## o-hafnium dioxide [Pca2$_1$], defect pair of a Si substitutional on Hf and a Ti substitutional on Hf ($\mathrm{Si_{Hf}}$–$\mathrm{Ti_{Hf}}$), charge +1, spin 1/2, about C1 symmetry, nucleus: Si with 6 O at 1.77 to 1.86 Å, part of the defect, 1.83 Å from the atom with the most spin
HSE06 hybrid DFT results
remark: a lower, rearranged state exists; the electron may be partly the host's own; the isotropic part lacks core polarization
²⁹Si isotropic hyperfine coupling constant: 27.3 MHz
anisotropic HF interaction constant b for ²⁹Si (defined by A∥ = a + 2b): -0.38 MHz

## Si dangling bond (Si_2O≡Si•) near the interface of the HfO$_2$/SiO$_2$ stack with Si(001) (model 2), 0.5 Å into the Si from interface 1, the upper (001) face of Si against SiO2, total charge 0, reaction: Si• + H2O → Si-OH + H
HSE06 + transition-state theory with a kT/h prefactor results
remark: one path at one site in one model; the released atom ends up bonded, not free; not checked against measurements
decadic logarithm of the forward rate constant in 1/s, corrected for zero-point energy, at 125 °C: 10.0
decadic logarithm of the forward rate constant in 1/s, corrected for zero-point energy, at 400 °C: 11.4
log10(k$_{reverse}$ [s⁻¹]) at 125 °C, incl. ZPE: -12.0
log10(k$_{reverse}$ [s⁻¹]) at 400 °C, incl. ZPE: -1.6

## bromellite (beryllia), O vacancy ($\mathrm{V_{O}}$), spin magnetic moments of 0 and 1 μB in charge states +2 and +1, respectively
HISS results
remark: such values missed their lab check
photon energy of vertical emission on electron capture at charge +2, if radiative: 4.01 eV
vertical photoionization energy for electron emission from charge state +1: 8.22 eV
vertical PL energy, valence band hole captured by the defect at q = +1: 2.63 eV
vertical photoionization energy for hole emission from charge state +2: 6.83 eV

## β-ZrF$_4$(100) with one added ZrF$_4$ unit, reaction Zr* + F* + iPrOH(g) → Zr(OiPr)* + HF(g) at the added Zr atom (originally bonded to 6 F), 1.54 nm² slab cell
ωB97M-V//r2SCAN+rVV10 results
remark: not checked against measurements
ΔE of ligand uptake: -0.10 eV

## gas-phase reaction Co(tmeda)Cl$_2$ + Cl → Co(CH$_3$N(CH$_2$)CH$_2$CH$_2$N(CH$_3$)CH$_3$)Cl$_2$ + HCl, tmeda: tetramethylethylenediamine
r2SCAN-D4 on a saddle from the learned potential OrbMol-v2 results
remark: not checked against measurements; DFT didn't confirm this saddle
relative electronic energy of the TS, triplet path, referenced to infinitely separated reactants: -66.8 kJ/mol

## hydroxylated α-Al2O3(0001), with 15.3 bridging OH per nm², band of the bend of OH bonded to two Al (mixed with the rock of CH3 bonded to Al; the 2nd highest in wavenumber of 3 such; 2 modes per cell) at the reacting site after the step O-SiMe3* + Al2Me6 → O-Al2Me5* + SiMe4 (earlier: SiMe3(NMe2) binds at O-H and loses NMe2 as HNMe2), 1.4 nm² cell
rev-vdW-DF2 results
remark: not checked against measurements; the product may have lower forms; less sure, as it couples to atoms that were held
IR intensity per cell from the dynamic dipole normal to the surface: 15 km/mol

## TiAlN2 [I41/amd], B migration by the interstitial mechanism, on the way B takes a site of N and pushes that atom out
PBEsol on rescaled r2SCAN geometries results
remark: not checked against measurements; by separate channels that join only at a higher energy
diffusion barrier in the (001) plane without zero-point correction: 1.08 eV
E$_m$ in the (001) plane (incl. r2SCAN ZPE): 1.04 eV

## NF$_3$ adsorbed at a hydroxylated β-Ga$_2$O$_3$(010) surface with 5.8 singly coordinated and 5.8 bridging OH per nm², molecular adsorption, coverage 0.73 nm⁻²
r2SCAN+rVV10 results
remark: at best metastable, as a reacted form is lower in r2SCAN+rVV10
E$_{def}$(surface): 0.04 eV
deformation energy of the adsorbate: 0.01 eV
interaction energy between the distorted adsorbate and distorted surface: -0.42 eV
non-local van der Waals contribution to the adsorption energy: -0.21 eV
change in zero-point vibrational energy on adsorption: 0.02 eV
highest harmonic wavenumber of the adsorbate: 1053 cm-1